## YBi (yttrium bismuthide) (P6$_{3}$/mmc)
r2SCAN+rVV10 results
yttrium electric field gradient (V$_{zz}$): -4.35 ×10²¹ V/m²
(V$_{xx}$ − V$_{yy}$)/V$_{zz}$ at the Y site: 0.00
bismuth electric field gradient (V$_{zz}$): 2.45 ×10²¹ V/m²
(V$_{xx}$ − V$_{yy}$)/V$_{zz}$ at the Bi site: 0.00
size of the Bi NMR quadrupolar coupling C$_{Q}$: 25.0 MHz
highest zero-field quadrupole resonance frequency of the Bi nuclei: 4.16 MHz